[PBE] Nb2ScLaO8 (I-4), -1.5% uniaxial strain parallel to [001] (remark: doubtful): mean electron effective mass = 2.18 m_e
[PBE] hexagonal LiI: mean electron effective mass = 0.34 m_e
[PBE] Al4P3As (P-4m2), +0.75% biaxial strain in the (001) plane (remark: doubtful): mean electron effective mass = 0.31 m_e
[PBEsol] WSnO5 (Pm), +1.6% biaxial strain parallel to (001) (remark: doubtful): mean electron effective mass = 0.56 m_e
[PBEsol] Zn3Mg2O5 (Imm2), -1% uniaxial strain parallel to [100]: mean electron effective mass = 0.24 m_e
[GFN1-xTB (tight binding)] ZrSSe, sheet, in-plane ε_xx = ε_yy = +0.5%: mean electron effective mass = 1.12 m_e
[PBE] GaAl2InO6 (R3): mean electron effective mass = 0.30 m_e
[optB86b-vdW] TiSiO4 (P2_1) (remark: doubtful): mean electron effective mass = 2.29 m_e
[r2SCAN] NbBr5 (I4/m): mean electron effective mass = 1.04 m_e
[PW91] NbTaLi2O6 (C2/c) (remark: doubtful): mean electron effective mass = 3.27 m_e
[LDA] Al5Ga3As8 (P3m1), under biaxial strain of +2.4% in the (11-20) plane, other dimensions fixed: mean electron effective mass = 0.06 m_e
[optB88-vdW] BiLiO3 (R-3): mean electron effective mass = 0.30 m_e